Calculated properties

Compound & Symmetry & Case & Theory & Remark & Result \\
\hline
anatase TiO2 with 2 Sc for Ti and 2 Cl for O in 8 formula units & - & lowest arrangement found, stress-free, space group P1, the ideal anatase cell's axes a ≤ b & r2SCAN+rVV10 & not checked against measurements & cell parameter a 3.798 Å; unit-cell dimension b 3.825 Å; c-axis lattice constant 11.444 Å; cell volume per formula unit 41.03 Å³; maximum lattice angle deviation from 90° 9.2 degrees \\
clean p(2×2)-reconstructed Si(100) surface with asymmetric dimers & - & band of the skeletal bend at CH2 bonded to C and N (one mode per cell) at the reacting site after the step Hf(NEtMe)4 → Hf(NEtMe)3* + NEtMe*, computational cell 1.2 nm² in area & rev-vdW-DF2 & not checked against measurements; the product may have lower forms & per-cell infrared absorption intensity for light polarized normal to the surface 0.3 km/mol \\
zinc-blende GeSi & - & Cd atom occupying a Ge lattice site & HSE06 & - & max. stable charge state q 0.00 e; lowest value of q among the stable charge states -2 e \\
bare monoclinic HfO2(001) & - & surface Hf atom (bonded to 4 O, and to C of the adsorbate; 0.8 Å below the adsorbate-free surface's top heavy atom) beside reacted AlMe3 (split into C2H6Al (on Hf and O) and CH3 (on Hf)), coverage 0.95 per nm² & HSE06 ΔSCF on r2SCAN+rVV10 geometries & its lab check passed, but had no case like this; the surface is metastable, as it has a lower form; its calibration, in a metal, may not carry over; other products may be lower; less sure for a transition metal in a compound & BE(Hf 4f7/2) relative to E_vac of the surface prior to adsorption (single-line experimental calibration) 21.72 eV \\
the transition state of the gas-phase protolysis ScCl3 + N2H4 → Sc(NH2NH)Cl2 + HCl & - & singlet path & ωB97X-D3(BJ) & - & d(H–Cl) of the forming bond 1.31 Å; BO_Mayer(H–Cl) of the forming bond 0.88 \\
InGaZnO4 (indium gallium zinc oxide) & P2/m, No. 10 & Mn atom occupying a Ga lattice site, no cation disorder, lowest-energy defect geometry at each charge & DD-r2SCAN & the supercell may bias an open shell's anisotropy; not checked against measurements & lowest of the three principal elastic dipole components, charge +1, Fermi level pinned to the VBM (positive = lattice dilation) -1.8 eV; intermediate principal value of the force dipole tensor (elastic dipole, positive for dilation of the crystal) in the +1 charge state, EF at the valence band top 1.0 eV; largest principal elastic dipole component, q = +1, Fermi level referenced to and set at the VBM (positive sign for lattice dilation) 2.0 eV \\
a-SiO2 with a surface OH coverage of 4.1 per nm² & - & reaction OH* + FC6H4NH2 → C6H5FN* + H2O, 1.45 nm² of surface per supercell & HSE06-D3(BJ)//r2SCAN+rVV10 & r2SCAN+rVV10 missed its lab check on barriers; one patch of a glass that a learned potential made; the slab has a lower form & Ea from the adsorbed state 1.66 eV; saddle-point energy relative to the isolated reactants 0.45 eV \\
an adatom of Y on free-standing monolayer 2H-WS2 & - & - & rev-vdW-DF2 & the same atoms are lower as another defect; not checked against measurements & ΔHf for q = 0 with hcp Y as the reservoir 2.26 eV \\
CsCl-type AlY & - & r2SCAN-optimized geometry & PBEsol + Boltzmann transport with a constant relaxation time & the same calculation in r2SCAN missed its lab check on Hall coefficients for a constant mean free path & ordinary Hall effect (OHE) coefficient at 295 K (weak field, negative for electrons) -8.46 ×10⁻¹⁰ m³/C \\
amorphous multicomponent oxide with In, Ga and Zn cations in a mole ratio of 10:1:1 & - & In atom (bonded to 6 O; 2.46 Å from the defect) at interstitial H (charge -1; as a hydroxyl; nearest metals In at 2.4 Å, In at 2.5 Å, In at 2.6 Å, In at 2.9 Å and In at 3.1 Å) & LAK on r2SCAN geometries & such values missed their lab check, which had only other elements; a learned potential made the glass; it may ionize in a larger cell; metals trap two of the electrons, and in HSE06 such forms are almost never as stable as charge +1; the sign means little, as η is near 1 & ¹¹⁵In quadrupolar coupling constant C_Q 153 MHz \\
gas-phase dissociative electron attachment e⁻ + Ti(vinyl)(OMe)3 → Ti(OMe)3 + C2H3⁻ & - & - & ωB97M-V//ωB97X-D3(BJ) & not checked against measurements & 0 K thermochemical limit for the reaction 1.96 eV \\
Ge on Ga's site near the interface of amorphous SiO2 on amorphous InGaZnO4 & - & 2.5 Å into the amorphous InGaZnO4 from interface 1 & HSE06 & one site in one model; shallow levels aren't counted & equilibrium charge state over the entire bandgap of amorphous InGaZnO4 1 e \\